Simulation summary

Compound	Symmetry	Theory	Remark	Heat of formation [eV per atom]
trigonal Bi₂SrO₆	P3̄1m	DFT (PBEsol)	-	-1.4
triclinic BiIrBa₂O₆	P1̄	HSE06 hybrid DFT	-	-1.7
hexagonal MoTa₃N₄	P6̄m2	SOGGA11	-	-1.0
trigonal La₂Ag₂SiAl	P3m1	r2SCAN meta-GGA	-	-0.5
Pb4Hg2S3Se3	C2/m	r2SCAN-L	doubtful: it includes the strain energy of another functional's geometry	-0.5
Na2AuBr	Fm-3m	vdW-DF3-opt2	-	-0.9
monoclinic indium antimonate	C2/m	SCAN+rVV10	doubtful: it includes the strain energy of another functional's geometry	-1.6
Mo2GeSi3	P4/mmm	SCAN	-	-0.4
monoclinic CdZnMgSe₃	P2₁	r2SCAN meta-GGA	-	-1.0
cubic Sn₄Au₃CuSb₄	P4̄3m	DFT (PBEsol)	-	0.0
trigonal Sr₂CN₂F₂	P3̄m1	DFT (PBEsol)	-	-2.2
tetragonal Cd₂CuTi₂Zr	I4/mmm	r2SCAN+D3(BJ)-ATM	-	-0.1
ZnBiTe	Pmn21	DFT-LDA	-	0.0
orthorhombic MoZrS₄	Pmmn	rVV10	-	-1.1
tetragonal bismuth antimonate	I4₁/a	AM05	doubtful: it includes the strain energy of another functional's geometry	-1.1
trigonal AlGaInAs₃	P3m1	r2SCAN meta-GGA	-	-0.5